Simulation summary

At the DFT-HSE06 level, Al- or Ga-site Zn at the Al$_{0.5}$Ga$_{0.5}$As-on-GaAs(001) interface (areal density 1.56 × 10¹⁴ cm⁻²) shows an interfacial segregation energy relative to bulk GaAs of 0.03 eV, an interfacial segregation energy relative to bulk Al$_{0.5}$Ga$_{0.5}$As of -0.12 eV and a dopant energy in bulk Al$_{0.5}$Ga$_{0.5}$As relative to bulk GaAs of 0.15 eV.
At the DFT-HSE06 level, As-terminated ErAs(001)/GaAs(001) contact with C dopant on the interfacial As site (areal density 1.56 × 10¹⁴ cm⁻²) (remark: an idealized interface; the same calculation in r2SCAN failed its lab check on Si and Ge) shows an interfacial segregation energy relative to bulk GaAs of -0.27 eV, an interfacial segregation energy relative to bulk ErAs of -1.01 eV and a dopant energy in bulk ErAs relative to bulk GaAs of 0.74 eV.
According to DFT-HSE06, Si(001)/SiO$_2$ interface with a dimer and interstitial Ni (areal density 1.69 × 10¹⁴ cm⁻²) (remark: another sort of site lies lower; an idealized interface; this method failed its lab check) has an E$_{seg}$ (from bulk Si) of -0.21 eV and an upward shift of the SiO$_2$ band edges relative to silicon caused by the dopant of -0.02 eV.
According to DFT-r2SCAN, Sb in place of N at the interface of Al0.25Ga0.75N on GaN(0001) (0.71×10¹⁴ per cm²) has an interfacial segregation energy relative to bulk GaN of -0.03 eV, an interfacial segregation energy relative to bulk Al$_{0.25}$Ga$_{0.75}$N of -0.41 eV and a band offset shift (Al$_{0.25}$Ga$_{0.75}$N − GaN) of -0.07 eV.
According to DFT-HSE06, H as an interstitial at the interface of SiO2 on 4H-SiC(0001) (1.74×10¹⁴ per cm²) (remark: an idealized interface; this method failed its lab check) has an E$_{interface}$ − E$_{bulk}$(4H-SiC) of the dopant of -1.00 eV.
At the DFT-HSE06 level, Cl as an interstitial at the interface of NiSi(212) on Si(001) (1.69×10¹⁴ per cm²) (remark: another sort of site lies lower; the contact is strongly strained; an idealized interface; the same calculation in r2SCAN failed its lab check) shows an E$_{seg}$ (from bulk Si) of -2.14 eV, an interfacial segregation energy relative to bulk NiSi of -4.22 eV and a dopant energy difference (NiSi interior minus Si interior) of 2.09 eV.
According to DFT-r2SCAN, substitutional Ga on the Ge site at the GeO$_2$/Ge(001) interface (areal density 1.55 × 10¹⁴ cm⁻²) (remark: an idealized interface; this method failed its lab check) has an E$_{seg}$ (from bulk Ge) of -0.26 eV.
At the DFT-r2SCAN level, PtSi(110)//Si$_{0.5}$Ge$_{0.5}$(111) interface, Sb on Ge/Si site (areal density 1.25 × 10¹⁴ cm⁻²) (remark: the reference site may not be converged; a lone dopant may differ; an idealized interface; this method failed its lab check) shows an interfacial segregation energy relative to bulk Si$_{0.5}$Ge$_{0.5}$ of -1.07 eV, an interfacial segregation energy relative to bulk PtSi of -1.75 eV and a dopant energy in bulk PtSi relative to bulk Si$_{0.5}$Ge$_{0.5}$ of 0.68 eV.